First-principles data

bare Co(0001), C atom (in C5H16NSi2; bonded to 3 H and Si; one of 5 alike) of reacted SiMe3(NHSiMe3) (split into C5H16NSi2 (on Co) and CH3 (on Co)), coverage 0.68 per nm²
functional: r²SCAN ΔSCF on r²SCAN+rVV10 geometries
remark: not checked against measurements; other products may be lower
core-level C 1s binding-energy shift (relative to C bonded to 3 H and Si in gaseous SiMe3(NHSiMe3), after adding the adsorbate-free surface's work function): -0.93 eV
initial-state part of the C 1s shift (relative to C bonded to 3 H and Si in gaseous SiMe3(NHSiMe3), after adding the adsorbate-free surface's work function): 1.21 eV
final-state (screening) part of the C 1s shift (relative to C bonded to 3 H and Si in gaseous SiMe3(NHSiMe3), after adding the adsorbate-free surface's work function): -2.14 eV

clean C54-TiSi<sub>2</sub>(001), C atom (bonded to O and Mo; one of 3 alike) of intact adsorbed Mo(CO)6, adsorbed at a surface density of 0.64 × 10¹⁴ per cm²
functional: PBEsol ΔSCF on r²SCAN+rVV10 geometries
remark: not checked against measurements; the thin slab distorts; the surface is metastable, as it has a lower form; at best metastable, as a reacted form is lower
C 1s core-level shift (work function of the adsorbate-free surface added) with respect to C bound to O and Mo in gaseous molybdenum hexacarbonyl: -3.43 eV